compound  case  method  remark  min E_seg vs. substitutional solute in bulk Mo (E_seg < 0: segregation favored) [eV]
Mo (bcc) sigma-5 (310)[001] symmetric tilt boundary containing Sc  1 solute atom per 0.78 nm²  RPBE  the same calculation in r2SCAN missed its lab check  -0.31